Simulation summary

1. orthorhombic Ba3CuF48P8 [Amm2]: HSE06+D3 (remark: the magnetic order is undecided) largest atomic moment 0.81 μB, magnetisation 0.01 T
2. triclinic Hg10LiO18RuZn6 [P1]: r²SCAN (remark: the magnetic order is undecided) largest atomic moment 1.46 μB, magnetisation 0.06 T, lead of parallel spins over the best other order -1 meV per magnetic atom
3. monoclinic As2CaCoO7 [P21/c]: r2SCAN+U largest atomic moment 2.58 μB, magnetisation 0.00 T, lead of parallel spins over the best other order -3 meV per magnetic atom
4. Sr4PdO5 [I4/m]: r²SCAN largest atomic moment 1.12 μB, magnetisation 0.00 T, lead of parallel spins over the best other order -137 meV per magnetic atom
5. orthorhombic CaNi2O4 (calcium nickel oxide) [Pbcm]: HSE06 (remark: the magnetic order is undecided) largest atomic moment 0.90 μB, magnetisation 0.00 T, lead of parallel spins over the best other order 0.0 meV per magnetic atom
6. Ba7BiCu4Ir4O24 [P1]: r2SCAN+U (remark: the magnetic order is undecided) largest atomic moment 1.11 μB, magnetisation 0.02 T, size of the spin polarisation at Fermi level 50 %, lead of parallel spins over the best other order -7 meV per magnetic atom
7. monoclinic MnPt4 intermetallic [P2/m]: r²SCAN largest atomic moment 4.10 μB, magnetisation 0.00 T, size of the spin polarisation at Fermi level 0.00 %, lead of parallel spins over the best other order -107 meV per magnetic atom
8. hexagonal MnFeGe (manganese iron germanide) [P-62m]: r²SCAN largest atomic moment 3.32 μB, magnetisation 1.54 T, size of the spin polarisation at Fermi level 67 %, lead of parallel spins over the best other order 48 meV per magnetic atom